Simulation summary

LuSeCl (Pmmn)
functional: r2SCAN+rVV10
net magnetic moment: 0.0 μB/atom